spinel cadmium indium selenide by DFT (PBE) => volume per atom 27.7 Å^3/atom
ZrS2 (P21/c), +0.75% uniaxial strain along [001] by HSE06@PBE => calculated band gap E_g 1.55 eV; vs observed: ZrS2 (P-3m1): band gap 1.68 eV (n-type)
Ga₂ScYO₆ (R3) by DFT (PBEsol) => volume per atom 11.2 Å^3/atom
NbSi (Cmmm) by r2SCAN meta-GGA => E_form -0.33 eV per atom
IrTiO₃ (R3c) by DFT (PBE) => ρ_calc 8.714 g/cm³, average nearest-neighbor distance 1.997 Å, lattice parameter a 5.006 Å, c 15.18 Å, mean distance between the iridium site and the 6 closest atoms 2.115 Å
yttrium orthoferrite (P6₃/mmc), under biaxial strain of +3% in the (0001) plane by DFT-LDA (remark: not the ground state; doubtful) => energy difference ΔE with respect to the unstrained lattice 5.976 meV per atom, avg. in-plane stress (+ = tension) 3.382 GPa
MnO (R-3m) by DFT (PBE) => calculated band gap E_g 0.98 eV; vs observed: MnO (Fm-3m): band gap 3.7 eV
GaInCu₂O₄ (P6̄m2), +1.5% axial strain in the [0001] direction by BLYP+D3(BJ) => energy difference ΔE with respect to the unstrained lattice 2.558 meV per atom, stress along the uniaxial loading direction (positive for tension) 4.385 GPa
ordered In₀.₇₅Ga₀.₂₅Se (P3m1) by PBE+D3(BJ) => calculated band gap E_g 0.25 eV
Ti₂SrCaO₆ (Pmm2), under biaxial strain of -1% in the (001) plane by rigid-ion Morse (force field) (remark: doubtful) => energy difference ΔE with respect to the unstrained lattice 2.103 meV per atom, avg. in-plane stress (+ = tension) -2.907 GPa
GeSb₂Se₄, ultrathin sheet by HSE06 hybrid DFT (remark: doubtful) => conduction band minimum below the vacuum level 5.51 eV
NiAgRu₆ (P6̄m2), keeping the Co₆AgNi lattice by LDA (VWN) => DOS within ~0.2 eV of E_F 1.193 states/eV per atom